DFT-HSE06 run on Pd5InSe (P4/mmm), Sn substituting for In, 1 in 4 finished: density of states within about 0.4 eV of the Fermi level = 0.360 states/eV per atom
DFT-r2SCAN run on tetragonal TiWN (I41md) finished: density of states within about 0.4 eV of the Fermi level = 0.525 states/eV per atom
optB88-vdW run on triclinic Y3RhSi3 (P-1), Pt_Rh center, 1 in 4 finished: density of states within about 0.4 eV of the Fermi level = 0.601 states/eV per atom
DFT-HSE06 run on trigonal Ti2V5W5 (P3m1), Hf_V center (next to 2 Ti, 3 V and 9 W), 1 in 15 finished: density of states within about 0.4 eV of the Fermi level = 0.867 states/eV per atom
r²SCAN+SOC run on rhombohedral ZrMoN2 (R-3), Hf_Zr center (site 2 of 2), 1 in 12 finished: density of states within about 0.4 eV of the Fermi level = 0.301 states/eV per atom
DFT-r2SCAN run on orthorhombic Ca2PtPdSn4 (Amm2), Au_Pd center, 1 in 4 finished: density of states within about 0.4 eV of the Fermi level = 0.311 states/eV per atom
PBEsol+SOC run on monoclinic Mn2CoPtNi8 (P2/m) finished: density of states within about 0.4 eV of the Fermi level = 1.373 states/eV per atom, largest spin moment on one atom = 3.180 μB, largest orbital moment on one atom, in size = 0.097 μB
r²SCAN+rVV10 run on rhombohedral Mg2Ni3B (R-3m), neutral B_i center, 24-atom cell finished: density of states within about 0.4 eV of the Fermi level = 0.386 states/eV per atom
DFT (LDA) run on 4Hb-TaSe2 (P63/mmc), Y substituting for Ta (site 2 of 2), 1 in 12 finished: density of states within about 0.4 eV of the Fermi level = 0.545 states/eV per atom
DFT-PBEsol run on orthorhombic YNi3Zn2 (Cmmm), La_Y center, 1 in 6 finished: density of states within about 0.4 eV of the Fermi level = 0.614 states/eV per atom
DFT (LDA) run on rhombohedral ordered In0.5Ga0.5As (R-3m) finished: density of states within about 0.4 eV of the Fermi level = 0.509 states/eV per atom
DFT-HSE06 run on cubic RhZn7 (Fm-3m), Ir_Rh center, 1 in 4 finished: density of states within about 0.4 eV of the Fermi level = 0.294 states/eV per atom